Computed values

compound & case & theory & remark & thermochemical threshold energy at 0 K [eV] \\
\hline
gas-phase ion-pair dissociation e⁻ + FeH2(CO)2 → FeH(CO)2⁺ + H⁻ + e⁻ & - & PBE0-D3(BJ)//ωB97X-D3(BJ) & not checked against measurements; a ground state's spin is unsure; a structure keeps a stray imaginary mode & 9.33 \\
dissociative electron attachment to gas-phase HfHCl yielding HfH⁻ + Cl & - & r2SCAN-D4//ωB97X-D3(BJ) & not checked against measurements & 4.81 \\
gas-phase ion-pair formation e⁻ + SiMe3(NHMe) → SiMe2(NHMe)⁺ + CH3⁻ + e⁻ & - & ωB97M-V//ωB97X-D3(BJ) & not checked against measurements & 9.30 \\
the gas-phase dissociative electron attachment e⁻ + SiH2(NEt2) → SiH(NEt2)⁻ + H & - & ωB97M-V//ωB97X-D3(BJ) & not checked against measurements & 2.03 \\
dissociative electron attachment to gas-phase SnFCl3 yielding SnFCl2⁻ + Cl & - & CCSD(T)//ωB97X-D3(BJ) & not checked against measurements & -0.53 \\
gas-phase dissociative ionization e⁻ + AsH2(SiMe3) → AsH(SiMe3)⁺ (rearranged) + H + 2 e⁻ & - & PBE0-D3(BJ)//ωB97X-D3(BJ) & not checked against measurements & 10.36 \\
gas-phase dissociative ionization e⁻ + TeH(iPr) → TeH + iPr⁺ + 2 e⁻ & - & B2GP-PLYP-D3(BJ)//ωB97X-D3(BJ) & not checked against measurements & 9.36 \\
gas-phase dissociative electron attachment e⁻ + InMe(SiMe3) → In(SiMe3)⁻ + CH3 & - & ωB97M-V//ωB97X-D3(BJ) & not checked against measurements & 0.87 \\
DEA reaction of an isolated Nb(OH) molecule yielding Nb⁻ and neutral OH & - & CCSD(T)//ωB97X-D3(BJ) & not checked against measurements; an atom's spin-orbit lowering may be too small & 3.93 \\
gas-phase dissociative electron attachment e⁻ + Si(tBu)F3 → SiF3⁻ + tBu & - & B2GP-PLYP-D3(BJ)//ωB97X-D3(BJ) & not checked against measurements & 1.55 \\
gas-phase dissociative electron attachment e⁻ + CoH(chd) → Co(chd) + H⁻ & chd: 1,3-cyclohexadiene & PBE0-D3(BJ)//ωB97X-D3(BJ) & not checked against measurements; a ground state's spin is unsure & 2.43 \\
the gas-phase ion-pair formation e⁻ + C2F5CH=CH2 → C2F5⁻ + C2H3⁺ + e⁻ & parent molecule: 3,3,4,4,4-pentafluoro-1-butene & r2SCAN-D4//ωB97X-D3(BJ) & not checked against measurements & 11.29 \\
the gas-phase dissociative ionization e⁻ + CFI3 → CFI2 + I⁺ + 2 e⁻ & - & ωB97M-V//ωB97X-D3(BJ) & - & 12.10 \\
the gas-phase dissociative ionization e⁻ + HfCl3(SMe) → HfCl3 + SMe⁺ + 2 e⁻ & - & ωB97M-V//ωB97X-D3(BJ) & not checked against measurements & 13.05 \\
the gas-phase dissociative electron attachment e⁻ + SiEt3 → SiEt2⁻ + C2H5 & - & B2GP-PLYP-D3(BJ)//ωB97X-D3(BJ) & not checked against measurements & 2.01 \\
the gas-phase dissociative electron attachment e⁻ + NiF3 → NiF2⁻ + F & - & ωB97M-V//ωB97X-D3(BJ) & not checked against measurements & -0.42 \\
gas-phase dissociative ionization e⁻ + c-C4H6F2 → C4H6F⁺ (SMILES F[C]1CCC1) + F + 2 e⁻ & parent molecule: 1,1-difluorocyclobutane & PBE0-D3(BJ)//ωB97X-D3(BJ) & - & 12.18 \\
the gas-phase dissociative ionization e⁻ + AsH → As⁺ + H + 2 e⁻ & - & B2GP-PLYP-D3(BJ)//ωB97X-D3(BJ) & not checked against measurements; an atom's spin-orbit lowering may be too small & 12.36 \\
dissociative ionization of gaseous SeH(SH) into Se(SH) + H⁺ + 2 e⁻ by electron impact & - & CCSD(T)//ωB97X-D3(BJ) & not checked against measurements & 16.46 \\
gas-phase dissociative ionization e⁻ + SiEtF3 → SiEtF2⁺ + F + 2 e⁻ & - & PBE0-D3(BJ)//ωB97X-D3(BJ) & not checked against measurements & 14.33 \\
the gas-phase dissociative electron attachment e⁻ + GeMe3(NH2) → GeMe3 + NH2⁻ & - & B2GP-PLYP-D3(BJ)//ωB97X-D3(BJ) & not checked against measurements & 3.13 \\
gas-phase dissociative ionization e⁻ + SiMe2Et → SiMeEt⁺ + CH3 + 2 e⁻ & - & CCSD(T)//ωB97X-D3(BJ) & not checked against measurements & 10.37 \\
MoCl(CO)⁺ formation from gas-phase MoCl2(CO) (e⁻ + MoCl2(CO) → MoCl(CO)⁺ + Cl + 2e⁻) & - & CCSD(T)//ωB97X-D3(BJ) & not checked against measurements; a ground state's spin is unsure & 11.53 \\
the gas-phase ion-pair formation e⁻ + AlH2Me → AlHMe⁺ + H⁻ + e⁻ & - & PBE0-D3(BJ)//ωB97X-D3(BJ) & not checked against measurements & 9.48 \\